* Ir10VTa in Imm2: DFT-r2SCAN largest Ta–ligand distance in the first coordination shell 2.777 Å